First-principles data

Q: What does HSE06+TS (on r2SCAN+rVV10's structures) give for Sn₃Bi₂Te₆ (R3̄m, rhombohedral) (scheme: MBD-FI, parts: layers)?
A: The E_exf (HSE06+TS) is 15.5 meV/Å².

Q: What does HSE06+TS give for hafnium ditelluride (P3̄m1, trigonal) (scheme: MBD-FI, parts: layers)?
A: The E_exf (HSE06+TS) is 26.6 meV/Å².

Q: What does HSE06+TS (on r2SCAN+rVV10's structures) give for BiSbTe3 (R3m) (scheme: MBD-FI, parts: layers)?
A: The E_exf (HSE06+TS) is 16.9 meV/Å².

Q: What does HSE06+TS (on r2SCAN+rVV10's structures) give for TiCrTe₄ (C2/m, monoclinic) (scheme: MBD-FI, parts: layers)?
A: The E_exf (HSE06+TS) is 25.21 meV/Å².

Task: estimate the HSE06+TS (on r2SCAN+rVV10's structures) result for GST124 (R3m, rhombohedral) (scheme: MBD-FI, parts: layers).
Answer: E_exf (HSE06+TS) 19.0 meV/Å²

Task: estimate the HSE06+TS (on r2SCAN+rVV10's structures) result for Ge3As2Te6 (R-3m) (scheme: MBD-FI, parts: layers).
Answer: E_exf (HSE06+TS) 16.8 meV/Å²

Task: estimate the HSE06+TS (on r2SCAN+rVV10's structures) result for VS₃ (P2₁/m, monoclinic) (scheme: MBD-FI, parts: layers).
Answer: E_exf (HSE06+TS) 27.74 meV/Å²

Task: estimate the HSE06+TS (on r2SCAN+rVV10's structures) result for GaGeSe (R3̄m, rhombohedral) (scheme: MBD-FI, parts: layers).
Answer: E_exf (HSE06+TS) 20.1 meV/Å²

Q: What does HSE06+TS (on r2SCAN+rVV10's structures) give for Bi₂BaO₄ (C2/m, monoclinic) (scheme: MBD-FI, parts: layers)?
A: The E_exf (HSE06+TS) is 28.8 meV/Å².

Task: estimate the HSE06+TS (on r2SCAN+U+rVV10's structures) result for MnCoO₄ (Pmc2₁, orthorhombic) (scheme: MBD-FI, parts: layers).
Answer: E_exf (HSE06+TS) 41.0 meV/Å²

Q: What does HSE06+TS (on r2SCAN+rVV10's structures) give for yttrium tritelluride (Cmcm, orthorhombic) (scheme: MBD-FI, parts: layers)?
A: The E_exf (HSE06+TS) is 28.21 meV/Å².

Task: estimate the HSE06+TS result for sudovikovite (platinum diselenide) (scheme: MBD-FI, parts: layers).
Answer: E_exf (HSE06+TS) 21.3 meV/Å²